Mo(110), with half a layer of O in threefold hollows (2×1), surface Mo atom (bonded to H, 2 O and 10 Mo; 1.1 Å below the adsorbate-free surface's top heavy atom) beside reacted SiH3(NiPr2) (split into C6H16NSi (on O) and H (on Mo)), coverage 0.89 per nm²; PBEsol ΔSCF on r2SCAN+rVV10 geometries (remark: its lab check passed, but had no case like this; other products may be lower); BE(Mo 3d5/2) relative to the Fermi edge with single-line experimental calibration 228.13 eV; Mo 3d5/2 CLS relative to the substrate component 0.24 eV